## ordered GaAs$_{0.25}$P$_{0.25}$Sb$_{0.5}$ (Pm)
DFT-PBE results
remark: doubtful
Hill shear modulus: 35.23 GPa
aggregate Young's modulus Y (VRH): 86.87 GPa
Voigt-Reuss-Hill Poisson ratio ν$_{VRH}$: 0.233
H$_{V}$ (empirical estimate): 5.319 GPa
polycrystalline longitudinal sound velocity: 4.484 km/s
transverse elastic wave velocity in the polycrystal: 2.646 km/s

## HgBe$_{3}$S$_{2}$Se$_{2}$ (R3m)
PET-OMat-S (machine-learned potential) results
Hill shear modulus: 35.20 GPa
aggregate Young's modulus Y (VRH): 89.61 GPa
elastic stiffness constant C$_{11}$: 104.7 GPa
elastic stiffness constant C$_{12}$: 32.23 GPa
elastic stiffness constant C$_{13}$: 41.44 GPa
elastic stiffness constant C$_{33}$: 170.0 GPa

## Al4SbP3 (P-43m)
DFT-PBEsol results
Hill shear modulus: 40.06 GPa
aggregate Young's modulus Y (VRH): 102.2 GPa
elastic stiffness constant C$_{11}$: 112.7 GPa
elastic stiffness constant C$_{12}$: 57.63 GPa
elastic stiffness constant C$_{44}$: 51.50 GPa

## CuAgCo$_{2}$ (P$\bar{6}$m2)
SevenNet-0 (machine-learned potential) results
Hill shear modulus: 48.32 GPa
aggregate Young's modulus Y (VRH): 130.5 GPa
elastic stiffness constant C$_{11}$: 253.0 GPa
elastic stiffness constant C$_{12}$: 156.0 GPa
elastic stiffness constant C$_{13}$: 69.04 GPa
elastic stiffness constant C$_{33}$: 232.1 GPa

## AlP (R$\bar{3}$m)
DFT-PBEsol results
Hill shear modulus: 41.25 GPa
aggregate Young's modulus Y (VRH): 105.0 GPa
elastic stiffness constant C$_{11}$: 138.1 GPa
elastic stiffness constant C$_{12}$: 47.91 GPa
elastic stiffness constant C$_{13}$: 36.57 GPa

## zinc-blende GaP (F-43m)
PBE+D3 results
Hill shear modulus: 49.35 GPa
aggregate Young's modulus Y (VRH): 123.4 GPa
elastic stiffness constant C$_{11}$: 127.9 GPa
elastic stiffness constant C$_{12}$: 59.69 GPa
elastic stiffness constant C$_{44}$: 63.25 GPa
measured: shear modulus 56.5 GPa, Young's modulus 140 GPa, C11 140 GPa, C12 63 GPa (zincblende), C44 70.5 GPa (cubic, single crystal)

## Pb4Sn3Se7 (R3m)
MACE-MPA-0 (machine-learned potential) results
Hill shear modulus: 20.80 GPa
aggregate Young's modulus Y (VRH): 54.07 GPa
energy relative to the R$\bar{3}$m ordering with 43% unlike pairs: -0.027 meV/atom
Voigt-Reuss-Hill Poisson ratio ν$_{VRH}$: 0.300
polycrystalline longitudinal sound velocity: 3.204 km/s
transverse elastic wave velocity in the polycrystal: 1.714 km/s

## Al$_{7}$Li (P$\bar{6}$m2)
MACE-MPA-0 (machine-learned potential) results
Hill shear modulus: 16.42 GPa
aggregate Young's modulus Y (VRH): 45.51 GPa
elastic stiffness constant C$_{11}$: 99.21 GPa
elastic stiffness constant C$_{12}$: 58.40 GPa
elastic stiffness constant C$_{13}$: 45.42 GPa
elastic stiffness constant C$_{33}$: 103.2 GPa

## TaCuAl (Cmmm)
MACE-MPA-0 (machine-learned potential) results
Hill shear modulus: 56.54 GPa
aggregate Young's modulus Y (VRH): 150.4 GPa
Voigt-Reuss-Hill Poisson ratio ν$_{VRH}$: 0.330
polycrystalline longitudinal sound velocity: 4.708 km/s
transverse elastic wave velocity in the polycrystal: 2.372 km/s
Debye temperature from elastic constants: 321.4 K

## TaScO$_{4}$ (P2$_{1}$)
SevenNet-0+D3(BJ) (machine-learned potential) results
Hill shear modulus: 88.72 GPa
aggregate Young's modulus Y (VRH): 228.5 GPa
Voigt-Reuss-Hill Poisson ratio ν$_{VRH}$: 0.288
polycrystalline longitudinal sound velocity: 6.367 km/s
transverse elastic wave velocity in the polycrystal: 3.476 km/s
Debye temperature from elastic constants: 520.1 K

## InAlSb2 (R3m), on the lattice of InGaSb2
DFT-PBE results
Hill shear modulus: 23.55 GPa
aggregate Young's modulus Y (VRH): 59.41 GPa
elastic stiffness constant C$_{11}$: 76.65 GPa
elastic stiffness constant C$_{12}$: 26.00 GPa
elastic stiffness constant C$_{13}$: 21.45 GPa

## ZrGeO4 (P4/nbm)
rigid-ion Morse (force field) results
Hill shear modulus: 94.48 GPa
aggregate Young's modulus Y (VRH): 253.0 GPa
Voigt-Reuss-Hill Poisson ratio ν$_{VRH}$: 0.339
polycrystalline longitudinal sound velocity: 7.989 km/s
transverse elastic wave velocity in the polycrystal: 3.944 km/s
Debye temperature from elastic constants: 604.2 K